Calculated properties

[r²SCAN] Mg₃Rh₅Si₂ [P4/mbm]: unscreened intraband plasma energy = 3.19 eV, smallest eigenvalue of the unscreened plasma frequency tensor = 2.51 eV, lowest plasmon energy ħω_pl = 19.28 eV, plasmonic quality factor −ε1/ε2 at 633 nm = 0.22, solar energy absorption of an opaque layer = 42 %, VLT (10 nm film) = 31 %
[r2SCAN+rVV10 shifted to the HSE06 gap] As₂GeK₂ [Ibam]: refractive index n (λ → ∞) = 2.55, electronic dielectric constant = 6.52, refractive index at 589 nm = 2.99, zero-frequency electronic birefringence Δn(0) = 0.439, birefringence value (Δn) at λ = 589 nm = 0.471, energy at which direct absorption first reaches 1 per micrometre = 1.88 eV
[r2SCAN+rVV10 shifted to the HSE06 gap] CsCu2NbTe4 [Pna21]: refractive index for 589 nm light polarised parallel to the a-axis = 3.62, refractive index n along [010] at λ = 589 nm = 3.57, index of refraction for c-polarized light (589 nm) = 3.77
[r²SCAN] Al₁₆Ir₃Sc₄ [P4/mmm] (remark: metallic, and in good metals electrons carry most of the heat): Pugh ratio (K/G) = 1.73, longitudinal sound velocity vL = 6.26 km/s, shear-wave speed cs = 3.57 km/s, mean acoustic wave velocity = 3.97 km/s, Debye temperature TD = 458 K, minimum phonon thermal conductivity = 1.1 W/m·K